[HSE06 hybrid DFT] CsTl4I5 [Immm], (010) face, 10.6 Å thick film: theoretical minimum vertical band gap = 3.422 eV
[HSE06 hybrid DFT] Ta4NbMo3 [Pmmm], Mo_Ta^{0} (next to 4 Mo and 4 Nb), 32-atom simulation cell: DOS near E_F (about ±0.4 eV) = 0.755 states/eV per atom